Calculated properties

formula  space group  system  functional  remark  fault energy per unit area [mJ/m²]
carborundum  #216  (111) coherent twin boundary, a rotation twin, with 2×10²⁰ free holes per cm³  PBEsol on r²SCAN geometries  not checked against measurements  -14.8
aluminium nitride  #186  I1-type BSF on (0001), with 10×10²⁰ free holes per cm³  PBEsol on r²SCAN geometries  not checked against measurements  97.7
elemental ruthenium  #194  (101̄1) coherent twin boundary  LDA on r²SCAN geometries  not checked against measurements  640
Hf  P63/mmc  extrinsic stacking fault on (0001)  RPBE on r²SCAN geometries  not checked against measurements  417
Rh  Fm-3m  inclusion of four hexagonally stacked layers on (111), both faces together  LDA on r²SCAN geometries  not checked against measurements  488
indium monoantimonide  #216  (110) antiphase boundary, after sliding sideways from the ideal structure, under 2% compressive biaxial strain in the plane  HSE06 on r²SCAN geometries  not checked against measurements; the cell has little or no gap  242
cadmium(II) sulfide  #186  I2 stacking fault on (0001), under 2% compressive biaxial strain in the plane  PBEsol on r²SCAN geometries  not checked against measurements  5.0
CdTe  F-43m  coherent twin boundary on (111), a rotation twin, under 3% compressive strain along the plane's normal, counting the work against that constant stress  r2SCAN meta-GGA  not checked against measurements  6.8